First-principles data

Zr3InN4 (Pm-3m) was studied in SevenNet-0 (machine-learned potential), where its frequency of the lowest Γ-point optical mode (negative values denote imaginary frequencies) equals 78.87 cm^-1.